DFT results

r2SCAN run on W₂NiPt₃ [P2₁/m, no. 11], pH: 0 finished: potential for electrochemical adsorption of OH at the r²SCAN level = 0.18 V, DFT-r2SCAN electrosorption valency of *OH = -1.3